Q: What does r²SCAN give for silicon at the Σ13 (510)[001] symmetric tilt boundary of face-centered cubic Al (lowest-energy site, one solute atom per 1.22 nm²)?
A: The closest Si-Al separation at the solute atom is 2.61 Å and the Voronoi cell volume of the Si solute is 14.5 Å^3.